Simulation summary

compound & space group & case & theory & volume [A^3/atom] \\
\hline
Hg$_{2}$BeSeTe$_{2}$ & P3m1, trigonal & - & r2SCAN & 29 \\
BaAg$_{2}$AlS$_{4}$ & I-42m, tetragonal & - & PET-MAD-S 1.6 (machine-learned potential) & 23 \\
Ni$_{5}$Al$_{6}$ & Immm, orthorhombic & - & HSE06 & 13 \\
Zr2Nb2Ta4SiGe3 & I4mm & +0.8% uniaxial strain along [001] & PBEsol & 18 \\
YbNi$_{2}$As$_{2}$ & I4/mmm, tetragonal & - & SevenNet-0 (machine-learned potential) & 16 \\
TiRuO$_{4}$ & C2/m, monoclinic & - & r2SCAN & 12 \\
CeCoNiP$_{2}$ & P4/nmm, tetragonal & - & r2SCAN & 14 \\
LiSc$_{2}$OsO$_{6}$ & P2$_{1}$/c, monoclinic & - & r2SCAN & 11 \\